r2SCAN predicts that trigonal Pa(SO4)2Cl (P-3m1) has an effective mass of holes in the a–b plane of 3.2 mₑ and a hole effective mass along c of 5.1 mₑ.
r²SCAN+rVV10 predicts that K2TlGaI4 (P2/m) has a m_h* (7° from a) of 2.0 mₑ, a hole effective mass along the b axis of 3.3 mₑ and a m* of holes at 7° from the normal to (001) of 4.7 mₑ.
r²SCAN+rVV10 gives orthorhombic DyTmAg2Te4 (Cmm2) a hole effective mass along c of 0.35 mₑ, a hole effective mass along the b axis of 0.47 mₑ and a hole effective mass along the a axis of 0.49 mₑ.
r²SCAN+rVV10 gives C11H13Cl2N3OPt (P-1) a hole mass m_h at 3° off the b-axis of 10 mₑ.
r²SCAN+U gives rhombohedral Co2CrTi3(PO4)6 (R3) a hole effective mass along c of 46 mₑ.
r²SCAN+rVV10 predicts that monoclinic Sb2TeS2 (C2/m) has a hole effective mass along the b axis of 0.28 mₑ, a hole effective mass along c of 3.3 mₑ and an effective hole mass m_h along the reciprocal axis a* of 20 mₑ.
r²SCAN+rVV10 gives monoclinic Cs2Li2CeS4 (C2/m) a m_h* (4° from a) of 0.94 mₑ, a hole effective mass along the b axis of 1.8 mₑ and a m* of holes at 4° from the normal to (001) of 2.1 mₑ.
r²SCAN+rVV10 predicts that orthorhombic Ca(ClO2)2 (Ccce) has a hole effective mass along the a axis of 2.4 mₑ, a hole effective mass along the b axis of 3.6 mₑ and a hole effective mass along c of 17 mₑ.
r2SCAN predicts that orthorhombic NaTlPtO4 (Imma) has a hole effective mass along the b axis of 1.5 mₑ, a hole effective mass along c of 1.6 mₑ and a hole effective mass along the a axis of 2.4 mₑ.
r²SCAN+rVV10 gives tetragonal Rb2OsCl6 (I4/mmm) an effective mass of holes in the a–b plane of 1.7 mₑ.
r²SCAN+U predicts that triclinic RbCoAsF6 (P1) has a m_h* (2° from a) of 10 mₑ.
r2SCAN predicts that monoclinic KBeGaAs2 (C2/m) has a hole effective mass along the b axis of 0.19 mₑ, a m_h* (2° from a) of 2.5 mₑ and a m* of holes at 2° from the normal to (001) of 23 mₑ.